AlCl₃ adsorbed on unsupported graphene (coverage 0.77 per nm², intact) was studied in r2SCAN+rVV10, where its min. nonbonded d(Al···C), Al in adsorbate, C in surface equals 2.92 angstrom and its maximum adsorption-induced Al–Cl bond length change equals 0.014 angstrom.